First-principles data

formula & system & functional & remark & result \\
\hline
reaction Ni(dmap)2* → Ni(dmap)* + dmap* on Al/Ni-terminated NiAl(110) precovered with 1.2 dmap per nm² & 1.64 nm² cell, dmap: 1-dimethylamino-2-propoxide & rev-vdW-DF2 & this method missed its lab check on clean surfaces' barriers; the layer has a lower arrangement that the search missed; the search may have missed a lower arrangement of the layer; DFT didn't follow the whole path & activation energy from the adsorbed reactant 0.16 eV \\
Si$_3$H$_8$(ads) → SiH$_3$SiH$_2$(ads) + SiH$_3$(ads) on Si-terminated MoSi$_2$(112) (tetragonal phase) precovered with 2.4×10¹⁴ (CH$_3$)$_3$CN per cm² & supercell area of 1.65 nm² & optB88-vdW//rev-vdW-DF2 & the same calculation in rev-vdW-DF2 missed its lab check on clean surfaces' barriers; the barrier may be too high, as the path starts above the reactants' lowest state; the layer rearranges into a higher form than its reference, and a lower one may exist; only an estimate, as no saddle converged & activation energy from the adsorbed reactant 1.61 eV; E$_a$,rev (from separately adsorbed products) 2.22 eV; transition-state energy relative to the gas-phase reactant 1.04 eV \\
the reaction Ir(C2H4)2(Cp)* → Ir(C2H4)2* + (Cp)* on Ir(111) precovered with 5.0 O per nm² & 1.61 nm² cell & rev-vdW-DF2 & this method missed its lab check on clean surfaces' barriers; the saddle is mainly another motion than the bond's breaking & activation energy from the adsorbed reactant 1.05 eV \\
reaction MoO2(acac)2* → MoO2(acac)* + acac* on Mo(110) precovered with 4.6 H per nm² & 1.75 nm² cell, acac: acetylacetonate & rev-vdW-DF2 & this method missed its lab check on clean surfaces' barriers; an adsorbed state may be short-lived; the barrier may be too high, as the path starts above the reactants' lowest state; only an estimate, as no saddle converged; further bonds break past the saddle & activation energy from the adsorbed reactant 1.05 eV \\